Crystal; Symmetry; Functional; Atomic volume [Å³/atom]
In4Al3NSb6; R3m; PET-OMat-S (machine-learned potential); 31